Simulation summary

With r2SCAN meta-GGA, we obtain for La2NpS5 in Pnma, #62 an electrons per atom (filled shells, S 3p) of 4.6 and a band centre from the valence band top (filled shells, S 3p) of -2.16 eV.